First-principles data

When La3Rh4Ge4 (space group Immm) (r2SCAN structure, axes a < b < c) is calculated with LAK + Boltzmann transport with a constant mean free path (remark: the same calculation in r2SCAN missed its lab check; so anisotropic that a polycrystal's value can lie far from the mean), the apparent carrier density from the size of the mean Hall coefficient at 295 K is 3.38 ×10²² cm⁻³ and the Hall mobility at 295 K per nm of mean free path is 0.786 cm²/(V s).